Relaxed structures from a DFT study of Ca on Al's site next to a vacancy of Al in Al2O3 (R-3c)

They can include metastable forms, forms that only their symmetry keeps from distorting, and reference structures, such as a clean host or a free molecule. Many lattices were held, and may come from another functional. Learned potentials proposed many of the starting structures, and made any amorphous part.

A supercell with the defect (74 Al, 1 Ca and 114 O atoms, charge -3, net moment 1 μB), relaxed in HSE06:
189
Lattice="4.7596 10.9917 -4.3321 7.1393 -9.6178 -4.3321 -11.8989 -1.374 -4.3321" pbc="T T T"
Al -0.012 0.021 -11.074
Al -0.009 -2.748 -10.589
Al 2.384 1.346 -10.607
Ca -2.621 1.254 -10.44
O 1.501 -0.049 -9.753
O 4.01 1.256 -9.773
O 1.668 2.858 -9.752
O -0.919 4.125 -9.751
O -3.101 5.492 -9.753
O -3.112 -5.41 -9.747
O -0.921 -4.139 -9.741
O -3.11 -2.922 -9.749
O 1.643 -2.871 -9.73
O -0.75 -1.288 -9.731
O 4.037 -1.274 -9.719
O -0.552 1.231 -9.707
O -3.218 3.119 -9.69
O -3.504 -0.425 -9.622
O 6.211 -0.005 -9.645
Al -4.779 -5.488 -8.921
Al 0.007 -5.505 -8.893
Al 2.389 -1.395 -8.902
Al 7.168 -1.417 -8.919
Al 0.011 2.741 -8.916
Al 4.705 2.747 -8.922
Al -4.795 2.808 -8.857
Al -2.378 6.911 -8.891
Al -2.356 -1.524 -8.795
Al 7.133 1.382 -8.746
Al -4.768 -8.231 -8.435
Al -2.393 -4.181 -8.423
Al 2.385 -4.141 -8.398
Al -4.837 -0.002 -8.441
Al 0.027 0.008 -8.434
Al 4.737 -0.041 -8.417
Al 9.576 -0.011 -8.446
Al 2.382 4.117 -8.423
Al -2.405 4.161 -8.418
Al -4.757 8.263 -8.401
O 7.979 2.733 -7.85
O -6.41 -8.275 -7.673
O 7.869 -0.125 -7.715
O 10.34 1.432 -7.673
O 5.494 1.489 -7.712
O -3.829 -9.611 -7.594
O -1.667 -8.343 -7.596
O -4.03 -6.755 -7.588
O 0.727 -6.761 -7.571
O -6.221 -5.489 -7.585
O -1.457 -5.511 -7.576
O 3.304 -5.502 -7.589
O -4.043 -4.25 -7.582
O 0.726 -4.233 -7.569
O 5.49 -4.23 -7.592
O -1.646 -2.697 -7.562
O 7.87 -2.652 -7.591
O 3.107 -2.641 -7.563
O 0.917 -1.38 -7.571
O 10.445 -1.396 -7.579
O -6.44 -0.119 -7.553
O -1.665 -0.125 -7.62
O 3.105 -0.121 -7.565
O -4 1.481 -7.607
O -1.452 2.739 -7.607
O 3.305 2.751 -7.597
O 0.732 4.003 -7.584
O 5.491 4.029 -7.553
O -6.413 5.615 -7.567
O -1.654 5.616 -7.57
O 3.112 5.6 -7.58
O 0.92 6.835 -7.588
O -3.841 6.887 -7.559
O -6.405 8.125 -7.568
O -1.641 8.138 -7.552
O -4.023 9.736 -7.583
O -6.449 -2.658 -7.534
O -3.84 -1.416 -7.478
O 5.675 -1.386 -7.549
O 0.762 1.481 -7.546
O -6.226 2.791 -7.533
O -4.045 4.044 -7.526
Al 2.401 -7.027 -6.748
Al -7.143 -6.873 -6.742
Al -2.384 -6.883 -6.736
Al -4.781 -2.756 -6.712
Al -0.004 -2.754 -6.717
Al 4.777 -2.75 -6.718
Al 9.504 -2.756 -6.735
Al -7.129 1.384 -6.725
Al -2.384 1.361 -6.739
Al 2.42 1.392 -6.732
Al -4.764 5.51 -6.709
Al 0.001 5.487 -6.739
Al 4.758 5.483 -6.713
Al -2.266 9.715 -6.732
Al -4.764 -5.502 -6.264
Al 0.024 -5.507 -6.256
Al 4.74 -5.498 -6.284
Al 2.378 -1.37 -6.252
Al 7.136 -1.262 -6.288
Al -9.52 2.737 -6.268
Al 0.012 2.733 -6.272
Al 4.949 2.689 -6.273
Al -2.381 6.894 -6.252
Al 2.386 6.879 -6.278
Al -7.127 -1.354 -6.216
Al -2.439 -1.377 -6.193
Al -4.753 2.743 -6.226
Al 7.149 6.885 -6.246
O 3.839 -6.853 -5.477
O 6.417 -5.586 -5.458
O -7.916 0.132 -5.456
O -3.073 2.665 -5.467
O 1.599 -8.118 -5.371
O 6.419 -8.117 -5.445
O -0.931 -6.857 -5.417
O -3.111 -5.62 -5.416
O 1.644 -5.582 -5.402
O -5.489 -4.024 -5.404
O -0.721 -4.021 -5.408
O 4.028 -4.003 -5.415
O -3.293 -2.813 -5.429
O -8.076 -2.717 -5.395
O 1.448 -2.738 -5.408
O 6.216 -2.739 -5.418
O -10.267 -1.482 -5.417
O -5.498 -1.507 -5.401
O -0.743 -1.487 -5.417
O 4.019 -1.487 -5.399
O -3.093 0.129 -5.419
O 1.661 0.113 -5.404
O -10.446 1.377 -5.426
O -5.692 1.381 -5.431
O -0.905 1.367 -5.429
O 3.878 1.368 -5.436
O -7.881 2.647 -5.412
O 1.669 2.636 -5.414
O -5.486 4.238 -5.386
O -0.718 4.228 -5.427
O 4.054 4.223 -5.412
O -3.298 5.514 -5.402
O 1.467 5.487 -5.423
O 6.194 5.548 -5.387
O -0.725 6.742 -5.415
O 4.02 6.757 -5.406
O 1.655 8.326 -5.448
O 6.413 8.369 -5.408
O 3.849 9.581 -5.442
O 4.036 -9.752 -5.343
O 6.399 0.014 -5.277
O 6.431 2.707 -5.285
Al 4.783 -8.208 -4.564
Al -2.376 -4.134 -4.568
Al 2.373 -4.106 -4.565
Al -9.525 0.003 -4.573
Al -0.002 -0.002 -4.566
Al -2.381 4.122 -4.581
Al 2.409 4.119 -4.591
Al 4.768 8.243 -4.575
Al 4.736 -0.012 -4.53
Al -4.764 -0.004 -4.364
Al 2.343 -6.816 -4.132
Al -4.747 -2.756 -4.098
Al -0.022 -2.75 -4.067
Al 4.758 -2.745 -4.085
Al -7.146 1.371 -4.106
Al -2.38 1.377 -4.114
Al 2.382 1.38 -4.093
Al 0.008 5.481 -4.094
Al 4.75 5.505 -4.085
O -3.991 -1.343 -3.363
O -6.307 0.008 -3.364
O -3.982 1.332 -3.377
O 3.098 -5.354 -3.255
O -1.662 -2.865 -3.254
O 3.095 -2.841 -3.254
O 0.726 -1.26 -3.254
O 3.285 0.005 -3.25
O 0.731 1.264 -3.26
O -1.628 2.871 -3.285
O 3.117 2.866 -3.259
O 0.933 4.114 -3.263
O 0.912 -4.111 -3.232
O -1.461 0.004 -3.241
O 3.103 5.384 -3.247
Al 2.374 -1.36 -2.393
Al -2.515 -1.321 -2.404
Al -0.004 2.748 -2.417
Al -0.03 -0.015 -1.925
